monoclinic intermetallic AuAg2Bi4 in No. 12, fixed AuAg2Sn4 cell by r2SCAN meta-GGA → mean density of states in a window of roughly ±0.2 eV centred on E_F 0.373 states/eV per atom, polycrystalline shear modulus in the Voigt-Reuss-Hill approximation 15.31 GPa, E_Hill 43.96 GPa, Poisson's ratio (Voigt–Reuss–Hill average) 0.436, longitudinal sound velocity v_l (polycrystalline) 3.262 km s⁻¹, polycrystalline transverse sound velocity 1.101 km s⁻¹
monoclinic intermetallic AuAg4CuSn4 in No. 6, biaxial ε_∥ = +1%, (001) plane by DFT (PBEsol) (remark: doubtful) → mean density of states in a window of roughly ±0.2 eV centred on E_F 0.319 states/eV per atom
fluorite-type AuIn2, biaxial ε_∥ = +3%, (110) plane by r2SCAN meta-GGA → mean density of states in a window of roughly ±0.2 eV centred on E_F 0.344 states/eV per atom, mean Fermi velocity ⟨v_F⟩ 11.59 10⁵ m/s, strain-induced change in total energy 11.48 meV atom⁻¹, mean in-plane stress σ_∥ (positive = tensile) 2.629 GPa
η-Cu2In in No. 194 by AM05 → mean density of states in a window of roughly ±0.2 eV centred on E_F 0.171 states/eV per atom
cubic intermetallic PtAg3 in No. 221 by r2SCAN meta-GGA (remark: doubtful: the k-mesh, or the interpolation on it, may be too coarse) → mean density of states in a window of roughly ±0.2 eV centred on E_F 0.256 states/eV per atom, mean Fermi velocity ⟨v_F⟩ 9.374 10⁵ m/s
Ca2NiLi3Ga4 in P-4m2 by HSE06 hybrid DFT → mean density of states in a window of roughly ±0.2 eV centred on E_F 0.405 states/eV per atom
americium oxybromide, two-dimensional structure, biaxial in-plane strain ε = +2.25% by TM (remark: doubtful) → mean density of states in a window of roughly ±0.2 eV centred on E_F 1.372 states/eV per atom, spin polarization near the Fermi level 100 %
tetragonal vanadium manganese silicide (V5MnSi2) in No. 115, +1.5% uniaxial strain parallel to [001] by DFT (PBEsol) → mean density of states in a window of roughly ±0.2 eV centred on E_F 0.703 states/eV per atom, strain-induced change in total energy 3.342 meV atom⁻¹, uniaxial stress (+ tensile, − compressive) 5.864 GPa